compound & symmetry & case & method & remark & result & measured \\
\hline
SiAs$_2$O$_7$ & P6$_3$/m, No. 176 & - & HSE & - & calculated VBM–CBM gap 5.54 eV & - \\
Ba$_3$CeTe$_7$ (barium cerium telluride) & Imm2, No. 44 & - & HSE & - & calculated VBM–CBM gap 0.84 eV & - \\
In2Se3 & Cmc21 & carriers: both & HSE & - & minimum direct CB1–CB2 splitting near the CBM (HSE06, up to 5 eV) 0.56 eV; smallest eigenvalue of the HSE06 hole effective mass tensor 0.30 mₑ; maximum effective mass of holes over all directions with the HSE06 hybrid functional 3.39 mₑ; assured hole density-of-states effective mass (HSE06) 2.47 mₑ; valence-band N$_v$*K* at the HSE06 level 6.5; assured hole Fermi surface complexity factor (HSE06) 6.5 & - \\
As3N & R-3m & - & r²SCAN+rVV10 & - & net spin moment 0.00 μB/atom & - \\
Sn$_6$Ag$_3$Ir$_5$Ti$_8$As$_2$ & I$\bar{4}$3m, No. 217 & - & HSEsol & - & E$_f$ -0.61 eV per atom & - \\
Ba3Sn2O5S2 & I213 & (110) surface & r²SCAN+rVV10 & perhaps lowered by a distortion & surface energy σ 0.59 J m⁻² & - \\
Bi2WO6 & P2/c & - & HSE & - & net spin moment 0.00 μB/atom & - \\
HgSnF$_6$ (mercury tin fluoride) & R$\bar{3}$, No. 148 & - & r²SCAN & - & net spin moment 0.00 μB/atom & - \\
cubic PrPd2In & Fm-3m & - & r²SCAN+rVV10 & - & spectral bandwidth of optical hyperbolicity 0.00 eV; CIE 1976 a,b chroma 16; CIELAB L* 67; a* 13; b* value 10; minimum plasma frequency over polarization directions 5.34 eV & - \\
Fe2NiPd & P4/mmm & (110) surface & r²SCAN & - & surface energy σ 2.06 J m⁻² & - \\
ZnSi2S & R3m & - & r²SCAN+rVV10 & - & E$_f$ -0.37 eV per atom & - \\
intermetallic Pd$_2$Pt & C2/m, No. 12 & - & optB86b-vdW & - & calculated VBM–CBM gap 0.00 eV & - \\
K2Na2LiIn5O10 & R-3m & - & r²SCAN & - & bulk modulus B$_0$ 104 GPa & - \\
CuGa$_2$O$_4$ (copper(II) gallate) & I4$_1$/amd, No. 141 & temperature: 300 & r²SCAN+U & without scattering by spins & phonon thermal conductivity κ$_{ph}$ in the direction where it is highest, from the Boltzmann equation with r2SCAN+U at 300 K 3.80 W m⁻¹ K⁻¹; average κ$_L$ at 300 K without isotope scattering (r2SCAN+U, phonon BTE) 3.55 W m⁻¹ K⁻¹; κ$_L$ along a at 300 K (BTE, r2SCAN+U) 3.80 W m⁻¹ K⁻¹; κ$_{lat}$,b (300 K, BTE, r²SCAN+U) 3.80 W m⁻¹ K⁻¹; phonon thermal conductivity in the c direction at 300 K from the BTE with r2SCAN+U force constants 3.02 W m⁻¹ K⁻¹ & - \\
Cs$_2$ZnSnS$_4$ (cesium zinc tin sulfide) & C2/c, No. 15 & - & r²SCAN+rVV10 & - & shear modulus G 13 GPa; elastic modulus (E) 34 GPa & - \\
ScSiSe3 & R-3 & - & r²SCAN+rVV10 & - & calculated VBM–CBM gap 1.46 eV & - \\
Mg$_{10}$N (magnesium nitride) & C2/m, No. 12 & (150) facet & r²SCAN & - & work function Φ 3.60 eV & - \\
InZn$_3$PS$_3$ & R3m, No. 160 & - & r²SCAN+rVV10 & - & volume per atom 21.0 Å³ per atom & - \\
Ti6Sb2O & P-3m1 & - & GGA-PBEsol & - & bulk modulus B$_0$ 144 GPa & - \\
SiO2 & Immm & (010) surface & r²SCAN & may be polar & surface energy σ 0.81 J m⁻² & SiO2 (amorphous): mean surface energy = 0.259 J/m² (296 K, surface enthalpy, dried precipitated silica gel, heat of solution calorimetry) \\
CaVO3 & Pnma & - & r²SCAN+U & without LO-TO splitting & maximum zone-center phonon frequency (no LO-TO splitting) 904 cm-1 & - \\
Cs2PbGe & P-42c & - & r²SCAN & - & Debye velocity v$_D$ 1.09 km/s; maximum sound velocity over all directions 2.08 km/s; minimum sound velocity over all directions 0.87 km/s; Z$_{ac}$ (polycrystalline) 9.2 MRayl; minimum lattice thermal conductivity at 300 K (Cahill model) 0.16 W m⁻¹ K⁻¹ & - \\
MgCd$_2$As$_2$ (magnesium cadmium arsenide) & I4$_1$/acd, No. 142 & - & HSE & - & calculated VBM–CBM gap 0.71 eV & - \\
Ir$_2$Al$_2$CaSr$_3$SbAsO$_6$ & P4mm, No. 99 & spin-orbit: if heavy & Eliashberg theory (on r²SCAN's linear response, with PBEsol's spin-orbit correction) & - & isotropic Migdal–Eliashberg critical temperature 7.4 K; anisotropic Migdal–Eliashberg critical temperature T$_c$ (r²SCAN, SOC-corrected where applicable) 7.7 K; electron-phonon coupling constant 1.30; r2SCAN logarithmically averaged phonon energy ħω_log, with the spin-orbit coupling correction if any 7.4 meV; Sommerfeld constant from r2SCAN with any spin-orbit coupling correction included 21.25 mJ/(mol K²); clean-limit λ$_L$ (r2SCAN, SOC-corrected where applicable) 142 nm & - \\